InGaAl2Sb2As2 (Cm) was studied in PBEsol, where its mean atomic volume equals 27 Å³ per atom.